Calculations on hexagonal Ba$_3$C [P6$_3$/mcm] (-1% biaxial strain in the (0001) plane) with PET-OMat-S (machine-learned potential) yield a volume of 46.7 Å³ per atom. With PBE, we obtain for orthorhombic Mg$_3$ZnO$_4$ [Cmmm] (-2.4% uniaxial strain along [010]) a lowest optical phonon at the zone centre (negative if imaginary) of 138.6 cm⁻¹. Calculations on rhombohedral Ba$_2$LaTaO$_6$ [R$\bar{3}$] (-2.25% uniaxial strain along [0001], other dimensions held) with PBE yield a mean distance to the nearest neighbour of 2.194 Å, a shortest distance from O to its first shell of neighbours of 2.013 Å and a longest distance from O to its first shell of neighbours of 2.013 Å. Calculations on monoclinic Co$_3$Cd$_4$ [C2/m] with PET-OMat-S (machine-learned potential) yield a shear modulus (Hill average) of 24.08 GPa and a Young's modulus (Hill average) of 65.80 GPa.